DFT results

manganese palladium bismuth antimonide Mn₂Pd₁₂BiSb [No. 139], spins alternating (101) planes / DFT-r2SCAN / net magnetization: 0.0 μB/atom
Sn₃TeSe₅ [No. 146] / r²SCAN+D3(BJ) / atomic volume: 27 Å^3/atom
MgMn₂Zn₃S₂Se₄ [No. 8] / PET-OMat-S+D3(BJ) (machine-learned potential) / VRH shear modulus G: 18.88 GPa / polycrystalline Young's modulus (Hill): 51.22 GPa / νH: 0.357 / polycrystalline longitudinal elastic wave velocity vl: 4.409 km/s / transverse wave speed cT in a polycrystalline solid: 2.081 km/s / Debye temperature (elastic): 246.8 K
PdPt3GeSi3 [R3m] / DFT-HSE06 / computed E_gap: 0.0 eV